With DFT (PBE), we obtain for TaCo4Al (P-3m1, #164) (spins ferromagnetic) a lattice parameter a of 4.720 angstrom, a c lattice constant of 7.617 angstrom, a crystallographic density D_x of 10.03 g/cm^3 and an average nearest-neighbor distance of 2.441 angstrom.
Calculations on BaTi2HfO6 (P4/mmm, #123) with DFT (PBE) yield a crystallographic density D_x of 6.978 g/cm^3, an average nearest-neighbor distance of 2.086 angstrom, a lattice parameter a of 3.951 angstrom, a c lattice constant of 7.737 angstrom and a ⟨d_NN⟩ (Ti site, 6-fold coordination) of 1.969 angstrom.
Calculations on LuNbO4 (P2/c, #13) (-0.75% biaxial strain in the (001) plane) with r2SCAN meta-GGA yield a V/N of 11.7 Å³ per atom.
With DFT-LDA, we obtain for TaHfTe4 (P2/m, #10) a near-Fermi-level density of states (DOS, window half-width ≈ 0.2 eV) of 0.515 states/eV per atom.
With PBE+D3, we obtain for Li2AuCl3 (P-3m1, #164) a V/N of 18.3 Å³ per atom.
Calculations on Hf4Al2CN (P-3m1) (-0.8% biaxial strain in the (0001) plane) with DFT (PBE) yield a V/N of 16.1 Å³ per atom.
With HSE06@PBE, we obtain for WO2 (R3m, #160) a calculated bandgap energy of 1.82 eV.
Calculations on Mn3Co2Pt5 (P2/m) (+1.12% shear strain between [001] and [010]) with DFT (PBE) yield a near-Fermi-level density of states (DOS, window half-width ≈ 0.2 eV) of 0.827 states/eV per atom, a spin polarisation near the Fermi level of -18.21 %, a maximum local spin moment of 3.633 Bohr magnetons, an energy relative to the unstrained structure of 0.423 meV/atom and a shear stress τ of 0.854 GPa.